{"compound": "hcp Ru(10-10) roughened by 0.75 monolayer of its own atoms on random lattice sites", "system": "mean of 2 samples, cut with its top layer 0.78 Å above the next, 92 Å² surface cell", "method": "r2SCAN + Boltzmann transport", "remark": "this method missed its lab check", "diffuseness 1 - p of electron scattering (share of drift momentum lost, 0 if specular)": 0.812, "added resistivity times thickness per surface of a thick film (averaged over current directions) [μΩ cm nm]": 5.49, "added resistivity times thickness per surface of a thick film (current along [1-210]) [μΩ cm nm]": 7.50, "added resistivity times thickness per surface of a thick film (current along [0001]) [μΩ cm nm]": 3.49}
{"compound": "water-solvated [RuF(OH)3(H2O)2] complex", "system": "S = 1 state in an octahedral environment", "method": "ωB97M-V/SMD//B3LYP-D4 with no outer waters", "HOMO energy [eV]": -9.724, "LUMO energy (may be a diffuse state) [eV]": -0.891, "continuum solvation energy [kJ/mol]": -178.9, "dipole moment [D]": 10.07}
{"compound": "Si substituting for Ni at the coincidence interface of Si-terminated NiSi2(111) with Ti-terminated TiN(111)", "system": "one antisite atom per 0.88 nm², matched at 7:12 surface cells, rotated by 10.9°, TiN strained by -2.8% and -2.8%", "method": "DFT (r2SCAN)", "remark": "not checked against measurements; an idealized interface, with no sites tried inside the TiN; the conductor would break within itself first", "free-surface segregation energy from a substitutional site in bulk NiSi2 (negative if bound) (antisite atom on the TiN fracture surface) [eV]": -1.01}
{"compound": "Lu3Cu4Si4", "space_group": "Immm", "system": "r2SCAN-relaxed structure, a < b < c", "method": "r2SCAN + Boltzmann transport with a constant mean free path", "remark": "this method missed its lab check; a component's sign depends on the scattering that is assumed; so anisotropic that a polycrystal's value can lie far from the mean", "ordinary weak-field Hall coefficient at 295 K (negative if electron-like) (field along a) [×10⁻¹⁰ m³/C]": 6.36, "ordinary weak-field Hall coefficient at 295 K (negative if electron-like) (field along b) [×10⁻¹⁰ m³/C]": 3.28, "ordinary weak-field Hall coefficient at 295 K (negative if electron-like) (field along c) [×10⁻¹⁰ m³/C]": 11.9, "ordinary weak-field Hall coefficient at 295 K (negative if electron-like) (averaged over directions) [×10⁻¹⁰ m³/C]": 7.17}
{"compound": "Cl-terminated Ge(111)", "system": "reaction GeH4(g) + Cl* → H* + GeH3Cl(g) (exchange with a surface group; the two bonds swap partners) at a surface Ge atom, periodic surface cell, 1.25 nm²", "method": "RPBE//r2SCAN+rVV10", "remark": "not checked against measurements", "adsorption energy before reaction (negative if bound) [eV]": 0.07, "reaction energy (from the separated reactants to the separated products) [eV]": -0.19, "reaction energy (from the separated reactants to the adsorbed products, before desorption) [eV]": -0.12, "desorption energy of the gaseous product [eV]": -0.08}
{"compound": "wurtzite aluminum nitride", "system": "P-on-N substitution (PN), charge +3, spin 1/2, about C1 symmetry, nucleus: Al with 3 N at 1.82 to 1.87 Å and 1 P at 2.22 Å, 2.22 Å from the atom with the most spin", "method": "hybrid DFT (HSE06)", "remark": "a lower, rearranged state exists; the isotropic part lacks core polarization", "isotropic ²⁷Al hyperfine coupling a [MHz]": -13.9, "axial ²⁷Al hyperfine coupling b (A∥ = a + 2b) [MHz]": -0.19}
{"compound": "elementary step C2H5* → CH3CH* + H* on the N-terminated (10-11) surface of ε-phase TaN", "method": "rev-vdW-DF2", "remark": "not checked against measurements", "reaction energy (each species adsorbed separately) [eV]": -0.52}
{"compound": "CH3CCH/NiSi2(111) (Si-terminated)", "method": "rev-vdW-DF2", "remark": "this method missed its lab check", "adsorption energy (negative if bound) [eV]": -1.80, "formation energy (against CH4(g) and H2(g)) [eV]": 3.04}
{"compound": "Cl transfer from Al(CH3CH(CH2)CH3)3Cl* to the Al-terminated γ-TiAl(110) surface to give Al(CH3CH(CH2)CH3)3* and Cl*", "method": "optB88-vdW//rev-vdW-DF2", "remark": "this method puts whole depositions too far uphill", "reaction energy (each species adsorbed separately) [eV]": 0.37}
{"compound": "tetragonal hafnium dioxide", "system": "Al-on-Hf substitution (AlHf)", "method": "r2SCAN with HSE06 band edges", "remark": "this method missed its lab check on levels", "zero phonon line (electron capture at charge 0) [eV]": 5.42, "relaxation energy (electron capture at charge 0) [eV]": 1.90, "mean phonon energy (electron capture at charge 0) [meV]": 49, "lower bound on the Huang Rhys factor (electron capture at charge 0)": 38.3, "classical barrier to nonradiative capture (electron capture at charge 0) [eV]": 1.64, "emission width at 300 K (electron capture at charge 0) [eV]": 0.84}
{"compound": "Pca2₁ HfO2 with 6.25% La on cation sites, compensated by vacancies on 1.56% of O sites", "system": "stress-free boundary conditions, one quasirandom Hf30La2O63 simulation cell, whole-cell polarization switching that swaps polar and spacer layers", "method": "r2SCAN+rVV10", "mean travel of the anions relative to the cations [Å]": 0.522, "effective charge of an anion over its travel [e]": -1.94}
{"compound": "single gas-phase pair of neutral Si and Ir atoms", "system": "lowest-energy spin-unrestricted solution found", "method": "scalar-relativistic r2SCAN", "net number of unpaired spins (0.6 Å apart)": 3, "net number of unpaired spins (0.7 Å apart)": 3, "net number of unpaired spins (0.8 Å apart)": 3, "net number of unpaired spins (0.9 Å apart)": 3, "net number of unpaired spins (1 Å apart)": 1, "net number of unpaired spins (1.1 Å apart)": 1}
{"compound": "Mn_Si substitutional defect at the (011) twin boundary in MnP-type NiSi", "system": "solute coverage of one atom per 0.66 nm²", "method": "RPBE", "remark": "not checked against measurements", "segregation energy from a substitutional site in bulk NiSi (negative if bound) (most stable site) [eV]": 0.12}
{"compound": "amorphous InGaZnO4 quenched at 3 K/ps", "system": "Ga atom (bonded to 4 O; to 5 O without the defect; 3.67 Å from the defect) at interstitial H (charge -1; as a hydroxyl; nearest metals Ga at 2.4 Å, In at 2.5 Å, Zn at 2.6 Å, In at 2.6 Å and Ga at 3.5 Å)", "method": "HSE06 on r2SCAN geometries", "remark": "such values missed their lab check; a learned potential made the glass; metals trap two of the electrons, and in HSE06 such forms are almost never as stable as charge +1; includes a lasting rearrangement of the glass", "quadrupole coupling C_Q of ⁷¹Ga [MHz]": 22.6}
{"compound": "free-standing (110) slab of tetragonal (P42/nmc) ZrO2 with 6 cation layers", "system": "both surfaces with 1 × (2 Cl in place of one O) per 26 Å² cell each, indexed to a 3.6 Å × 3.6 Å × 5.2 Å cell", "method": "r2SCAN on r2SCAN+rVV10 geometries", "remark": "not checked against measurements", "energy of the crystal that it was cut from relative to the bulk monoclinic (P21/c) phase [meV per cation]": 79.8}
{"compound": "cleavage of the Ge–O bond by H2O2 (O–O bond retained) in water for the GeF3-OGe(OH)3 cluster model of GeO2", "system": "3 additional explicit water molecules, 1 M etchant, associative mechanism", "method": "ωB97M-V/C-PCM//B3LYP-D4", "remark": "this method missed its lab check", "Gibbs energy barrier at 25 °C (largest rise from the reactants or any minimum reached first) [kJ/mol]": 49.7, "log10 of the Eyring rate per bond in s⁻¹ (25 °C, 1 mol/L of etchant)": 4.1}
{"compound": "Lu2Ni12P7", "space_group": "P-6", "system": "geometry optimized at the r²SCAN level", "method": "LAK", "product ρλ of resistivity and mean free path (constant mean free path, along a) [×10⁻¹⁶ Ω m²]": 60.9, "product ρλ of resistivity and mean free path (constant mean free path, along c) [×10⁻¹⁶ Ω m²]": 13.6, "product ρλ of resistivity and mean free path (constant mean free path, from the conductivity's mean over directions) [×10⁻¹⁶ Ω m²]": 28.1}
{"compound": "HCN* → CN* + H* on Al/Ni-terminated NiAl(110)", "method": "harmonic transition-state theory on RPBE//rev-vdW-DF2", "log10 of the forward rate constant in s⁻¹ (200 °C)": 3.0, "log10 of the forward rate constant in s⁻¹ (300 °C)": 4.8, "log10 of the forward rate constant in s⁻¹ (400 °C)": 6.1, "log10 of the backward rate constant in s⁻¹ (300 °C, per site at unit coverages)": 3.5, "log10 of the reaction probability per collision from the gas (300 °C)": -8.7}
{"compound": "wurtzite beryllia", "system": "oxygen monovacancy (V_O), charge state +2, free-carrier scattering neglected, defect concentration 1 × 10²⁰ cm⁻³, directionally averaged", "method": "PBEsol (partly with r2SCAN force constants) + T-matrix and Boltzmann transport", "remark": "the same calculation in r2SCAN missed its lab check on dopants that give free carriers; the defect's scattering is probably a little low; a lower structure may have been missed; this charge state may not be the stable one", "lattice thermal conductivity at 300 K (free paths limited by boundaries to 20 nm) [W/(m K)]": 39.7, "lattice thermal conductivity at 300 K (free paths limited by boundaries to 100 nm) [W/(m K)]": 79.8, "lattice thermal conductivity at 300 K (free paths limited by boundaries to 1000 nm) [W/(m K)]": 127}
{"compound": "a-InGaZnO (In:Ga:Zn = 10:1:1)", "system": "nearest metal to an H on metal at interstitial H (charge -1)", "method": "r2SCAN ΔSCF", "remark": "not checked against measurements; a learned potential made the glass; some sites include a lasting rearrangement of the glass; most sites probably have a lower form", "scatter (1σ) of the core-level In 3d binding-energy shift (over 14 sites where that is In) [eV]": 0.23}
{"compound": "the reaction Ti(NH)F4* → Ti(HF)NF3* on N/Ti-terminated TiN(100)", "method": "r2SCAN+rVV10//rev-vdW-DF2", "remark": "the same calculation in rev-vdW-DF2 missed its lab check", "activation barrier from the adsorbed reactant [eV]": 1.95}
{"compound": "H/Si(001)-(2×1) (fully covered apart from the reacting sites)", "system": "band of the symmetric Si-H stretch of SiH3 bonded to Ge (2 modes per cell) at the reacting site after the step Si2H6(g) → SiH3* + SiH3* (at the two atoms of one dimer (bare Ge and bare Ge)), supercell cross-section 2.4 nm²", "method": "r2SCAN+rVV10", "remark": "not checked against measurements; this method's intensities are noisy on Si and Ge, and weak ones by twofold or more; the product may have lower forms", "infrared intensity (per cell, field normal to the surface) [km/mol]": 49}
{"compound": "Ir-atom loss from Ir(NO)⁻ to give NO⁻ in the gas phase", "method": "ωB97M-V//ωB97X-D3(BJ)", "remark": "not checked against measurements; unsure, as CCSD(T) disagrees; includes a large, rough spin-orbit shift", "dissociation energy at 0 K [eV]": 3.44}
{"compound": "an antiparallel bilayer of ZrSe2 in AbC CbA stacking", "system": "under a vertical pressure of 4 GPa, sites lettered from the bottom, anions in capitals", "method": "DFT (LDA)", "remark": "not checked against measurements", "energy (enthalpy) relative to AbC AcB stacking [meV per unit cell]": 192.28, "interlayer spacing between the facing atomic planes [Å]": 3.071}